Calculations on Ag$_{2}$S$_{4}$SrTi (space group I222, orthorhombic) with r2SCAN meta-GGA (remark: signs depend on the cell's orientation) yield a piezoelectric constant e$_{14}$ of 0.25 C/m2, a piezoelectric constant e$_{25}$ of 0.20 C/m2 and a piezoelectric constant e$_{36}$ of 0.11 C/m2. With r2SCAN meta-GGA, we obtain for Ca$_{10}$F$_{2}$O$_{24}$P$_{3}$V$_{3}$ (space group P-6, hexagonal) a max. phonon frequency of 1120 cm⁻¹, a mean vibrational frequency of 400 cm⁻¹, a θ$_{D}$ (from mean phonon frequency) of 768 K, a largest gap in the phonon spectrum of 218 cm⁻¹, a zero-point energy (ZPE) of 74.4 meV atom⁻¹ and an isochoric specific heat capacity (298 K) of 0.716 J g⁻¹ K⁻¹. Calculations on Ga$_{6}$LaPd (space group P4/mmm, tetragonal) with r2SCAN meta-GGA yield a (1/ρ)(dρ/dT) at 300 K of 0.35 % per K, a resistivity ρ at T = 77 K of 4.6 micro-ohm cm, a ρ$_{wire}$ (8 nm, 300 K, best of three axes) of 37 micro-ohm cm, a current-weighted carrier mean free path ℓ (300 K) of 8.0 nm, a Drude scattering time τ at 300 K of 9.1 fs and an electronic thermal conductivity κ$_{e}$ at 300 K estimated using the Wiedemann-Franz law of 31 W/(m·K). With r2SCAN and r2SCAN+rVV10, we obtain for SeTe$_{3}$Zn$_{4}$ (space group P-43m, cubic) (remark: signs depend on the cell's orientation) an electronic contribution to the Pockels coefficient r$_{41}$ of 3.09 pm/V. Calculations on SrPt(BO3)2 (space group R-3) (at 600 K) with r2SCAN meta-GGA yield a frequency at 50% cumulative lattice thermal conductivity for 100 nm grains of 80 cm⁻¹ and a frequency at 90% cumulative lattice thermal conductivity for 100 nm grains of 186 cm⁻¹. With r2SCAN with spin–orbit coupling, we obtain for n-type carriers in F$_{3}$InSn (space group Cm, monoclinic) a thermopower at 600 K for a doping level of 1e+18 cm⁻³ of -693 uV/K, a thermopower at 600 K for a doping level of 1e+19 cm⁻³ of -495 uV/K, a thermopower at 600 K for a doping level of 1e+20 cm⁻³ of -300 uV/K and a thermopower at 600 K for a doping level of 1e+21 cm⁻³ of -125 uV/K. Calculations on B$_{6}$F$_{2}$O$_{11}$Sr$_{3}$ (space group P2$_{1}$, monoclinic) with r2SCAN meta-GGA yield an electronic contribution to the dielectric constant of 2.64, an ionic dielectric constant ε$_{ion}$ of 5.34, a RI of 1.63, a birefringence magnitude of 0.042, a sub-bandgap reflectance of 0.057 and an electronic part of the polarisability (α$_{el}$) of 20.5 Å³ per formula unit. Calculations on n-type carriers in Se$_{2}$Te (space group C2, monoclinic) with HSE06 with spin–orbit coupling yield a (PF/τ)_max (300 K) of 16 ×10¹⁰ W/(m K² s), a (PF/τ)_max (600 K) of 49 ×10¹⁰ W/(m K² s) and a (PF/τ)_max (900 K) of 85 ×10¹⁰ W/(m K² s).